r²SCAN run on Sr2CdPBi (No. 11) finished: Cd-site bond distance averaged over the first neighbor shell = 2.466 Å
GGA-PBEsol run on Sn3Cd3S2Te4 (Pm) finished: Cd-site bond distance averaged over the first neighbor shell = 2.963 Å
r²SCAN run on Bi3Cd4SbO14 (No. 12) finished: Cd-site bond distance averaged over the first neighbor shell = 2.498 Å